We ran r²SCAN on Nb5Si2 in P21/m and found that its magnetic moment is 0.00 μB/atom.
We ran r²SCAN on Sr2Mg3ZnP4(0001) surface in P-3m1 and found that its surface energy is 0.73 J/m2.